Computed values

Crystal & Symmetry & Functional & Remark & Electron effective mass m* [m₀] \\
\hline
hexagonal InGaS$_{3}$ (indium gallium sulfide) & P6$_{1}$ & r²SCAN+rVV10, without spin-orbit coupling, over all directions & - & 0.26 \\
TaMo2O6 & P42/mnm & HSE06 with spin-orbit coupling where it matters, over all directions & without spin-orbit coupling & 1.06 \\